Calculated properties

## the reaction HCl* → Cl* + H* on Si-terminated tetragonal MoSi2(112) precovered with 4.8 Si per nm², 1.24 nm² cell
harmonic transition-state theory on optB88-vdW//rev-vdW-DF2 results
remark: the same calculation in rev-vdW-DF2 missed its lab check on clean surfaces' barriers; an adsorbed state may be short-lived
log10 of the reverse rate constant in s⁻¹ at 300 °C, per site at unit coverages: -2.4